Calculated properties

compound & symmetry & case & method & remark & near-Fermi-level density of states (DOS, window half-width ≈ 0.2 eV) [states/eV per atom] \\
\hline
Ti2NbRh3 & P4/mmm & (110) surface, 6.2 Å film & r²SCAN+SOC & - & 0.786 \\
Pd2CuSn4 & R-3m & (10-11) surface, 3.7 Å film & HSE06 & doubtful & 0.549 \\
ScPd6Ga2 & C2/m & (010) surface, 9.0 Å film & PBEsol & - & 0.499 \\
Zr2In & C2/m & (001) surface, 20.7 Å film & SOGGA & - & 0.975 \\